Simulation summary

r2SCAN + T-matrix run on zinc-blende InP (F-43m), As on In's site, charge +2 (remark: not checked against measurements; the defect's scattering is probably a little low; a charged defect's resonance can depend on the cell's size) finished: lowest resonant phonon-scattering frequency (sharp or broad, from the scattering phase shifts) = 2.9 THz